SrSc2O4 (Pnma), self-trapped electron / DFT-r2SCAN / trapping energy 0.01 eV / level below conduction band 0.59 eV / distortion energy 0.58 eV
Ba2TiSnO6 (Fm-3m, cubic), electron self-trapping / DFT-r2SCAN / trapping energy 0.59 eV / level below conduction band 1.42 eV / distortion energy 0.83 eV
SrCaSn (Pnma, orthorhombic), self-trapped hole polaron / DFT-r2SCAN (remark: no self-trapped carrier was found) / trapping energy 0.00 eV
thortveitite-type In2Si2O7, electron self-trapping / DFT-r2SCAN (remark: no self-trapped carrier was found) / trapping energy 0.00 eV
Zn3BeTe4 (I-42m), self-trapped hole / r2SCAN+rVV10 (remark: no self-trapped carrier was found) / trapping energy 0.00 eV
MgHg3Te4 (P-43m, cubic), electron self-trapping / r2SCAN+rVV10 (remark: no self-trapped carrier was found) / trapping energy 0.00 eV
IrSbAs (P21/c, monoclinic), electron self-trapping / DFT-r2SCAN (remark: no self-trapped carrier was found) / trapping energy 0.00 eV
Ba2HfO4 (I4/mmm, tetragonal), self-trapped hole polaron / DFT-r2SCAN / trapping energy 0.45 eV / level above valence band 1.42 eV / distortion energy 0.97 eV / hopping barrier 0.05 eV